Computed values

rhombohedral ordered Sc0.4In0.4Al0.2N (R3m) / PBEsol / lattice parameter a 3.159 Å / cell length c 38.61 Å
MoNiSi (F-43m), As substituting for Si, 1 in 8 / r2SCAN / density of states within about 0.4 eV of the Fermi energy 0.620 states/eV per atom / spin polarisation near the Fermi level 33.21 % / total spin magnetic moment of the cell 15.02 Bohr magnetons / largest local magnetic moment (spin contribution) 1.472 Bohr magnetons
Ba2ZrTiO6 (P4mm), N substituting for O (next to 1 Ti), 1 in 24 / PBEsol / substitution energy E_sub 5.31 eV
rhombohedral InSbTe3 (R3m), two-dimensional structure, 1-layer / PBE+D3(BJ) / formation enthalpy -0.10 eV atom⁻¹
trigonal Ga3PAsSb (P3m1), (11-20)-oriented surface, 4.1 Å slab / PBEsol / ionisation energy 5.20 eV
MoB2, (11-20) film, about 11 Å thick / rev-vdW-DF2 / workfunction 5.47 eV
tetragonal hafnium titanium niobium nitride HfTiNbN3 (I4mm), (1 1 0)-oriented surface, 8.7 Å slab / PBEsol / γ_surf 1.50 J m⁻²
hexagonal ordered W0.5Mo0.5STe (P-6m2), P on the S site, -1.6% biaxial strain in the (0001) plane (indexed on the ordered cell), 1 in 8 / rVV10 / lattice parameter a 3.344 Å / cell length c 13.33 Å / average distance from the dopant site to its 3 nearest neighbors 2.479 Å / volume change per atom -0.741 %
LaYSb2 (R-3m), (11-20) surface, 6.8 Å film / PBE / avg. NN distance rNN 3.096 Å / film thickness measured between the outermost atomic centers 4.711 Å / separation of the closest pair of atoms 3.023 Å
hexagonal europium silver copper phosphide Eu2AgCuP2 (P-6m2) / PBEsol / lattice parameter a 4.157 Å / cell length c 7.914 Å
1H-CaAlSi, (11-20)-oriented surface, 6.3 Å slab / r2SCAN / density of states within about 0.2 eV of the Fermi energy 0.488 states/eV per atom
trigonal tantalum tin selenide TaSnSe4 (P-3m1), As on the Se site (next to 3 Ta), 6.25% As substitution / optB88-vdW / density of states within about 0.4 eV of the Fermi energy 0.325 states/eV per atom
AlSb (I-4m2), neutral Sb vacancy, under +1.6% of biaxial strain in the (001) plane, 54-atom cell, Al-rich / WC (remark: doubtful: it includes the strain energy of another functional's geometry) / formation enthalpy 3.18 eV
monoclinic ordered Sn0.25Si0.25Ge0.5 (Pm), Bi on the Si site (site 1 of 3), 1 in every 6 substituted / PBE (remark: doubtful) / substitution energy E_sub 0.59 eV
ilmenite-type lithium niobate (R-3), neutral Nb vacancy, 40 atoms/cell / PBEsol / average outward relaxation of the first-neighbor shell around the defect 0.334 Å / max. displacement of host atoms 0.543 Å
NbVC (P3m1), (11-20) surface, 4.5 Å film / PBE / workfunction 3.51 eV
triclinic Co-Rh-Ag-Cu compound CoRh3Ag2Cu2 (P1) / PBEsol / mean separation ⟨d⟩ between rhodium and its 12 closest neighbors 2.678 Å
rock-salt lead telluride (Fm-3m) / PBEsol / lattice parameter a 6.444 Å; vs experiment: a = 6.46 Å (cubic, 298 K)
4H-tin disulfide (P6_3mc), neutral S vacancy (site 2 of 2), S-rich environment, 24 atoms per supercell / r2SCAN (remark: doubtful: it includes the strain energy of another functional's geometry) / formation enthalpy 1.83 eV
CoNiSi4 (C2/m), (100) surface, 6.2 Å film / PBE / γ_surf 1.24 J m⁻²
trigonal TaNbCN (P3m1), neutral antisite C on the N sublattice, 36 atoms/cell / PBE / density of states within about 0.4 eV of the Fermi energy 0.427 states/eV per atom
NbP (I41md) / PET-OMat-S (machine-learned potential) / formation enthalpy -0.98 eV atom⁻¹
monoclinic Hf4ZrCN4 (Cm), neutral N vacancy (site 3 of 4), 30 atoms/cell / PBEsol / density of states within about 0.4 eV of the Fermi energy 0.289 states/eV per atom
tetragonal aluminum vanadium selenide AlVSe4 (I-4), neutral antisite Al on the vanadium sublattice, biaxial ε∥ = +1.2% on (001), 30 atoms/cell / LDA (remark: doubtful: the moment doesn't fit the electron count, so bands are partly filled on this k-mesh) / total spin magnetic moment of the cell 1.547 Bohr magnetons / largest local magnetic moment (spin contribution) 0.097 Bohr magnetons